First-principles data

ωB97M-V/SMD//B3LYP-D4 with no outer waters gives the water-solvated [Sb(C10H13N2O8)] complex (roughly square pyramidal, singlet, ligand bound by 2 amine N and 3 carboxyl O, protonated at carboxyl O; ligand, in any protonation state: ethylenediaminetetraacetate) a HOMO energy of -9.523 eV, an ε_LUMO (orbital may be diffuse) of 0.713 eV, a ΔG_solv (implicit solvent) of -207.3 kJ mol⁻¹ and a net dipole moment of 15.80 D.
ωB97M-V/SMD//B3LYP-D4 with no outer waters gives aqueous [Hf(C6H4O2)(OH)(H2O)4]⁺ (pentagonal bipyramidal, singlet, ligand bound by 2 phenolic O; ligand, in any protonation state: catecholate) a HOMO energy of -7.822 eV, an ε_LUMO (orbital may be diffuse) of 0.481 eV, a ΔG_solv (implicit solvent) of -411.1 kJ mol⁻¹ and a μ (center-of-mass origin) of 19.95 D.
ωB97M-V/SMD//B3LYP-D4 with no outer waters predicts that the water-solvated [TiF2(OH)(H2O)3] complex (octahedral, one unpaired electron) has a HOMO energy of -7.745 eV, an ε_LUMO (orbital may be diffuse) of 0.548 eV, a ΔG_solv (implicit solvent) of -163.4 kJ mol⁻¹ and a net dipole moment of 8.45 D.
ωB97M-V/SMD//B3LYP-D4 with no outer waters gives the water-solvated [Sc(C3H2O4)(OH)(H2O)4] complex (pentagonal bipyramidal, singlet, ligand bound by 2 carboxyl O; ligand, in any protonation state: malonate) a HOMO energy of -9.856 eV, an ε_LUMO (orbital may be diffuse) of 0.493 eV, a ΔG_solv (implicit solvent) of -315.2 kJ mol⁻¹ and a net dipole moment of 26.60 D.
ωB97M-V/SMD//B3LYP-D4 with no outer waters gives the water-solvated [TiO(C5H7O2)2(H2O)] complex (distorted octahedral, singlet, ligand bound by 4 carbonyl O; ligand, in any protonation state: acetylacetonate) a HOMO energy of -9.026 eV, an ε_LUMO (orbital may be diffuse) of 0.088 eV, a ΔG_solv (implicit solvent) of -98.1 kJ mol⁻¹ and a net dipole moment of 11.20 D.
ωB97M-V/SMD//B3LYP-D4 with no outer waters gives the water-solvated [Co(C7H4O3)(H2O)4] complex (octahedral, quartet, ligand bound by 1 carboxyl O and 1 phenolic O; ligand, in any protonation state: salicylate) a HOMO energy of -7.922 eV, an ε_LUMO (orbital may be diffuse) of 0.553 eV, a ΔG_solv (implicit solvent) of -264.5 kJ mol⁻¹ and a net dipole moment of 21.23 D.
ωB97M-V/SMD//B3LYP-D4 with no outer waters predicts that [MoO2(C6H4O2)(C6H5O2)(H2O)]⁻ in aqueous solution (distorted octahedral, singlet, ligand bound by 3 phenolic O, protonated at phenolic O; ligand, in any protonation state: catecholate) has a HOMO energy of -7.847 eV, an ε_LUMO (orbital may be diffuse) of 0.191 eV, a ΔG_solv (implicit solvent) of -235.2 kJ mol⁻¹ and a μ (center-of-mass origin) of 9.07 D.
ωB97M-V/SMD//B3LYP-D4 with no outer waters predicts that aqueous [Hg(C3H4N2)2(H2O)2]²⁺ (roughly seesaw, singlet, ligand bound by 2 ring N, protonated at ring N ×2; ligand, in any protonation state: imidazole) has a HOMO energy of -9.735 eV, an ε_LUMO (orbital may be diffuse) of 0.414 eV, a ΔG_solv (implicit solvent) of -755.8 kJ mol⁻¹ and a μ (center-of-mass origin) of 6.12 D.
ωB97M-V/SMD//B3LYP-D4 with no outer waters gives aqueous [MoO(H3SiO4)(OH)2(H2O)2] (distorted octahedral, doublet, ligand bound by 1 O, protonated at O ×3; ligand, in any protonation state: silicate) a HOMO energy of -8.723 eV, an ε_LUMO (orbital may be diffuse) of 0.153 eV, a ΔG_solv (implicit solvent) of -185.3 kJ mol⁻¹ and a net dipole moment of 13.60 D.
ωB97M-V/SMD//B3LYP-D4 with no outer waters predicts that [WOCl(OH)4]²⁻ in aqueous solution (octahedral, one unpaired electron) has a HOMO energy of -7.011 eV, an ε_LUMO (orbital may be diffuse) of 0.869 eV, a ΔG_solv (implicit solvent) of -863.6 kJ mol⁻¹ and a μ (center-of-mass origin) of 2.95 D.
ωB97M-V/SMD//B3LYP-D4 with no outer waters predicts that aqueous [AsO2(C3H2O4)(OH)]²⁻ (tetrahedral, singlet, ligand bound by 1 carboxyl O; ligand, in any protonation state: malonate) has a HOMO energy of -9.827 eV, an ε_LUMO (orbital may be diffuse) of 0.845 eV, a ΔG_solv (implicit solvent) of -773.7 kJ mol⁻¹ and a μ (center-of-mass origin) of 3.60 D.